DFT results

Compound, Case, Theory, Remark, Result
substitutional Hf on the Rh site 3.3 Å below the Si-terminated (011) surface of MnP-type RhSi, axis convention b < a < c, rev-vdW-DF2, -, vertical position of Hf above the clean surface's outermost atoms -3.07 angstrom; displacement Δr of Hf from its nominal lattice site 0.30 angstrom; closest hafnium–silicon contact distance 2.65 angstrom; closest hafnium–rhodium contact distance 2.69 angstrom; net Bader charge of Hf 1.48 e; largest shift in a host atom's position 0.40 angstrom
Hf-doped stepped Ru(101̄5) (one dopant atom on the Ru site 0.8 Å below the surface), -, rev-vdW-DF2, -, vertical position of Hf above the clean surface's outermost atoms -0.41 angstrom; displacement Δr of Hf from its nominal lattice site 0.36 angstrom; closest hafnium–ruthenium contact distance 2.69 angstrom; net Bader charge of Hf 1.36 e; largest shift in a host atom's position 0.07 angstrom
Hf in place of one Ni atom 3.8 Å below the Si-terminated NiSi2(111) surface, -, rev-vdW-DF2, "a whole plane shifted sideways, so it may depend on the slab's size; metastable, as a structure with a displaced host atom lies lower", vertical position of Hf above the clean surface's outermost atoms -3.32 angstrom; displacement Δr of Hf from its nominal lattice site 0.49 angstrom; closest hafnium–silicon contact distance 2.54 angstrom; net Bader charge of Hf 1.17 e; largest shift in a host atom's position 0.88 angstrom
(112) slab of tetragonal WSi₂ with one Hf atom substituted at the W site 5.1 Å below its Si-terminated surface, -, rev-vdW-DF2, -, vertical position of Hf above the clean surface's outermost atoms -5.07 angstrom; displacement Δr of Hf from its nominal lattice site 0.04 angstrom; closest hafnium–silicon contact distance 2.66 angstrom; closest hafnium–tungsten contact distance 3.20 angstrom; net Bader charge of Hf 1.17 e; largest shift in a host atom's position 0.14 angstrom
Hf in place of one Al atom 2.1 Å below the Al/Co-terminated CoAl(110) surface, -, rev-vdW-DF2, -, vertical position of Hf above the clean surface's outermost atoms -2.01 angstrom; displacement Δr of Hf from its nominal lattice site 0.11 angstrom; closest hafnium–cobalt contact distance 2.46 angstrom; closest hafnium–aluminum contact distance 2.87 angstrom; net Bader charge of Hf 1.20 e; largest shift in a host atom's position 0.16 angstrom
Hf-doped stepped Ir(211) (one dopant atom on the Ir site 4.6 Å below the surface), -, rev-vdW-DF2, -, vertical position of Hf above the clean surface's outermost atoms -4.57 angstrom; displacement Δr of Hf from its nominal lattice site 0.03 angstrom; closest hafnium–iridium contact distance 2.74 angstrom; net Bader charge of Hf 1.62 e; largest shift in a host atom's position 0.07 angstrom
Hf in place of one Ta atom 1.3 Å below the Al-terminated Al3Ta(110) surface, -, rev-vdW-DF2, -, vertical position of Hf above the clean surface's outermost atoms -1.15 angstrom; displacement Δr of Hf from its nominal lattice site 0.11 angstrom; closest hafnium–aluminum contact distance 2.74 angstrom; net Bader charge of Hf 0.62 e; largest shift in a host atom's position 0.07 angstrom
hafnium replacing one host atom in the outermost plane of the niobium (110) surface, -, rev-vdW-DF2, -, vertical position of Hf above the clean surface's outermost atoms 0.16 angstrom; displacement Δr of Hf from its nominal lattice site 0.16 angstrom; closest hafnium–niobium contact distance 2.92 angstrom; net Bader charge of Hf 0.45 e; largest shift in a host atom's position 0.09 angstrom